DFT results

amorphous In-Ga-Zn-O (In:Ga:Zn = 3:2:1), H atom (neighbours Ga at 1.52 Å (which has 3 O); nearest O at 2.60 and 2.65 Å) at an O vacancy holding one H (charge -1; as H on metal; the missing O was bonded to 1 In, 1 Ga and 1 Zn; nearest metals In at 1.7 Å, Ga at 1.8 Å, Ga at 2.7 Å, Ga at 3.1 Å and In at 3.7 Å)
functional: HSE06 on r2SCAN geometries
remark: such values missed their lab check, which had only other elements; a learned potential made the glass; metals trap two of the electrons, and in HSE06 such forms are almost never as stable as charge +1; includes a lasting rearrangement of the glass
nuclear quadrupole coupling constant C_Q of ²H: 0.086 MHz
quadrupolar asymmetry parameter ηQ: 0.02

Ga2O3 in the amorphous phase, H atom (neighbours Ga at 1.55 Å (which has 5 O); nearest O at 2.29 and 2.46 Å) at interstitial H (charge -1; as H on metal; nearest metals Ga at 1.6 Å, Ga at 2.8 Å, Ga at 2.9 Å, Ga at 3.0 Å and Ga at 3.2 Å)
functional: HSE06 on r2SCAN geometries
remark: such values missed their lab check, which had only other elements; a learned potential made the glass; usually not the lowest form at this charge
nuclear quadrupole coupling constant C_Q of ²H: 0.075 MHz
quadrupolar asymmetry parameter ηQ: 0.08